Simulation summary

With r2SCAN, we obtain for a Ga atom (bonded to 4 O; 2.86 Å from the defect) at an O vacancy holding one H (charge +1; as H on metal; the missing O was bonded to 2 Ga and 1 Zn; nearest metals Ga at 1.7 Å, Zn at 2.0 Å, Ga at 2.9 Å, Zn at 3.1 Å and Ga at 3.4 Å) in amorphous oxide of Ga and Zn in the atomic ratio 1:5 (remark: such values missed their lab check; a learned potential made the glass) a ⁷¹Ga quadrupole coupling C_Q (eQV_zz/h) of -18.3 MHz and an EFG tensor asymmetry of 0.02.
With TASK on r2SCAN geometries, we obtain for Si3Ge (P-4m2) with Mn on 6.25% of the Ge sites (7.5×10²⁰ cm⁻³) (ordered alloy, periodic array of neutral dopants, at the undoped r2SCAN lattice, no spin-orbit coupling) (remark: not checked against measurements; its carriers are neither clearly free nor bound) a CBM shift upon doping, with host-core alignment of 0.071 eV, a remaining spectral weight at the bottom of the conduction band of 73 %, a Mn share of the CB edge of 9.9 % and a conduction-band-edge spin splitting ΔE_c (minority − majority) of -0.116 eV.
With r2SCAN on HSE06 geometries, we obtain for substitutional W in cubic diamond (C) (charge -1, spin 1/2, about D2d symmetry, nucleus: C with 4 C at 1.54 to 1.56 Å, 2.96 Å from the atom with the most spin, mean of 4 alike) (remark: in a test radical the isotropic part was over 25% off the all-electron value) an isotropic ¹³C hyperfine coupling constant of 3.19 MHz and a dipolar part of the ¹³C hyperfine interaction, (A∥ − A_iso)/2 of 0.73 MHz.
With r2SCAN ΔSCF, we obtain for a Zn atom (with a share of the trapped electrons; neighbours O at 1.99, 2.00 and 2.02 Å; nearest metal Ga at 2.44 Å; 1.86 Å from the defect) at an O vacancy with one H 3.4 Å away (charge -1; as H on metal; the missing O was bonded to 3 In and 1 Ga; the metals nearest to the vacant site are Ga at 1.5 Å, Zn at 1.9 Å, Ga at 2.2 Å, Zn at 3.2 Å and Ga at 3.3 Å) in amorphous-phase InGaZnO4 (remark: not checked against measurements; a learned potential made the glass; metals trap two of the electrons, and in HSE06 such forms are almost never as stable as charge +1; without the cell's charged background, about 0.2 eV higher per unit of positive charge) a Zn 2p XPS binding energy shift vs. the mean over Zn atoms in the defect-free film of -0.41 eV.